Computed values

When iPrCpH adsorbed on bare Cu(111) (coverage 1.14 per nm², intact) is calculated with r²SCAN+rVV10, the length of the shortest adsorbate-to-surface C-Cu bond is 2.22 Å, the largest adsorption-induced change in C-C bond length is 0.044 Å and the maximum adsorption-induced C–H bond length change is 0.016 Å.